KScIn2Br6 (#146), substitutional cadmium impurity at the indium site (Cd_In) (site 2 of 2), substituted fraction x = 1/6
functional: HSE06
remark: doubtful: it includes the strain energy of another functional's geometry
substitution energy: 1.0 eV

hcp Co, antimony substitutional (Sb_Co), substituted fraction x = 1/36
functional: r²SCAN
substitution energy: 1.0 eV